Formula; Symmetry; Functional; Result
Li7PuO6; #146; DFT-r2SCAN; "nearest-neighbour Li–O distance 1.86 Å; nearest-neighbour Pu–O distance 2.12 Å"
HfPt5As; P4/mmm; DFT-r2SCAN; "nearest-neighbour Pt–As distance 2.57 Å; nearest-neighbour Hf–Pt distance 2.83 Å; nearest-neighbour Pt–Pt distance 2.83 Å"
Tl2CeSe3; C2/m; r2SCAN+rVV10; "nearest-neighbour Ce–Se distance 2.84 Å; nearest-neighbour Tl–Se distance 3.13 Å"
KBa4Np3O12; #229; DFT-r2SCAN; "nearest-neighbour Np–O distance 1.97 Å; nearest-neighbour K–O distance 2.46 Å; nearest-neighbour Ba–O distance 3.13 Å"